Simulation summary

amorphous Si3N4 with 4.3 NH2 and 4.3 NH per nm², MoCl5 adsorbed on a full inhibitor layer of phenol (bound by phenol → C6H5O* + H*; 1.7 per nm²), 1.16 nm² cell | transition-state theory on HSE06-D3(BJ)//r2SCAN+rVV10 (remark: not checked against measurements; one patch of a glass that a learned potential made; the slab has a lower form; with estimated vibrations) | Arrhenius activation energy for molecular desorption (400 °C) 1.71 eV | log10(k_des/s⁻¹) for molecular desorption at 250 °C 2.7 | log10(k_des/s⁻¹) for molecular desorption at 400 °C 6.4 | log10(k_des/s⁻¹) for molecular desorption at 550 °C 8.7
bare amorphous HfO2, tetrakis(tert-butoxo)hafnium adsorbed, 1.19 nm² cell | transition-state theory on ωB97M-V//r2SCAN+rVV10 (remark: not checked against measurements; crowded by its periodic images; one patch of a glass that a learned potential made) | Arrhenius activation energy for molecular desorption (250 °C) 3.95 eV | log10(k_des/s⁻¹) for molecular desorption at 150 °C -23.2 | log10(k_des/s⁻¹) for molecular desorption at 250 °C -14.2 | log10(k_des/s⁻¹) for molecular desorption at 350 °C -8.1 | log10(k_des/s⁻¹) for molecular desorption at 450 °C -3.7
bare a-Al2O3, bis(ethylbenzene)molybdenum adsorbed, surface cell area 1.11 nm² | transition-state theory on ωB97M-V//r2SCAN+rVV10 (remark: not checked against measurements; crowded by its periodic images; includes a rearrangement of the surface; one patch of a glass that a learned potential made) | Arrhenius activation energy for molecular desorption (250 °C) 1.81 eV | log10(k_des/s⁻¹) for molecular desorption at 150 °C -2.4 | log10(k_des/s⁻¹) for molecular desorption at 250 °C 1.7 | log10(k_des/s⁻¹) for molecular desorption at 350 °C 4.5 | log10(k_des/s⁻¹) for molecular desorption at 450 °C 6.5
bare W(110), methoxo(methyl)bis(methylcyclopentadienyl)hafnium adsorbed on a full inhibitor layer of butanethiol (bound by BuSH → C4H9S* + ½ H2; 6.1 per nm²), less one molecule per cell,, 1.48 nm² cell | transition-state theory on r2SCAN+rVV10 (remark: not checked against measurements; the reference layer relaxed to a lower form; with estimated vibrations) | Arrhenius activation energy for molecular desorption (250 °C) 0.61 eV | log₁₀ of the Arrhenius prefactor for desorption of the intact molecule, in s⁻¹, at 250 °C 18.8 | log10(k_des/s⁻¹) for molecular desorption at 150 °C 11.5 | log10(k_des/s⁻¹) for molecular desorption at 250 °C 12.9